compound & space group & case & observed & theory & remark & calculated VBM–CBM gap [eV] \\
\hline
triclinic C14H12N2Te4 & P-1 & at 2 GPa & - & rVV10 & - & 0.0 \\
orthorhombic CsAgO2 & Pmmm & - & - & TPSS & - & 0.8 \\
orthorhombic CeAuOS & Cmme & - & - & PBEsol+SOC & - & 0.0 \\
monoclinic TaSi2 & C2/m & uniaxially strained by -1% along [001] & unstrained TaSi2 (P6222): band gap 0 eV (a metal, no gap) & OFR2 & - & 0.0 \\
M-type LuTaO4 & - & +0.5% (001) biaxial strain & - & SOGGA11 & - & 4.4 \\
CsAgPtF6 & P312 & - & - & DFT-HSE06 & - & 4.1 \\
Ti3NiS6 & R-3 & +1.6% biaxial strain in the (0001) plane & unstrained Ni0.3333TiS2 (alloy): band gap 0 eV (a metal, no gap) & PBEsol+DMFT & - & 0.0 \\
trigonal Ti2Ni4ZnAl & P-3m1 & - & - & HISS & - & 0.0 \\
rhombohedral RbYbSe2 & R-3m & +1% (0001) biaxial strain & - & CAM-B3LYP & 4f levels left out & 5.7 \\
Hf2Nb2B3 & C2/m & +2% biaxial strain in the (001) plane, other dimensions held & - & DFT-PBEsol & - & 0.0 \\
trigonal ordered Mg0.25Zn0.75S0.75Te0.25 & P3m1 & +6.75% [0001]/[1-100] shear strain & - & DFT-PBEsol & - & 0.3 \\
monoclinic ordered Al0.25In0.75S & Cc & - & - & DFT-HSE06 & - & 2.1 \\
triclinic ordered Au2Si0.25Ge0.75S3 & P1 & - & - & DFT-HSE06 & - & 2.2 \\
tetragonal CoCuSn & I4mm & at 8 GPa & - & DFT (LDA) & - & 0.0 \\
hexagonal RbLuTe2 & P6_3/mmc & - & - & DFT-HSE06 & - & 2.1 \\
high-pressure clinoenstatite (MgSiO3) & C2/c & +5.4% shear strain between [001] and [010] & unstrained MgSiO3 (enstatite, Pbca): band gap 8.8 eV (300 K, normal-incidence specular reflectance) & TASK & - & 7.3 \\
cubic BaSrAgSb & F-43m & - & - & HLE17 & - & 0.5 \\
trigonal CaAt2 & P-3m1 & +2% (0001) biaxial strain & - & DFT-PBEsol & - & 2.7 \\
triclinic Ti3Au3Zn3Al2Ga & P-1 & - & - & r2SCAN+SOC & - & 0.0 \\
orthorhombic Zn3SeTe2 & C222 & +0.75% (001) biaxial strain & - & HLE17 & - & 0.8 \\
orthorhombic CoNi2 & Cmcm & - & - & DFT-r2SCAN & - & 0.0 \\
rhombohedral perovskite LaAlO3 & - & biaxially strained by +2% in the (10-10) plane, cell otherwise fixed & unstrained LaAlO3 (perovskite, R-3c): band gap 5.6 eV & MGGAC & - & 4.6 \\
Hf4TaSe8Te2 & P3m1 & - & - & DFT-HSE06 & - & 0.0 \\
rhombohedral ordered GaSe0.5S0.5 & R3m & R3m ordering, 50% unlike pairs & - & HSE06+D3 & - & 2.2 \\
monoclinic SrMnCl4 & P2/m & using the CaMnCl4 cell parameters & - & M11 & - & 10.4 \\
YLuCl2Br4 & C2 & - & - & HSE06+D3 & - & 5.4 \\
Cs2NaNF6 & Fm-3m & at 6 GPa & - & DD-PBE0 & - & 5.9 \\
CaC2-II & C2/c & using the EuC2 cell parameters & - & AM05+U & - & 1.6 \\
trigonal Ba3Mg2Cu2As4 & P-3m1 & uniaxially strained by +2% along [11-20] & - & B1WC & doubtful: the step to a band edge, which was taken from another method's bands, may not hold here & 1.0 \\
trigonal ordered Sn0.375Ge0.3125Si0.3125 & P3m1 & -1% (0001) biaxial strain & - & DFT-r2SCAN & - & 0.0 \\
triclinic C4H4GaI3N2 & P-1 & - & - & r2SCAN+D4 & - & 2.5 \\
2H-VS2 & P6_3/mmc & +3.6% [1-100]/[0001] shear strain & - & r2SCAN+rVV10 & - & 0.0 \\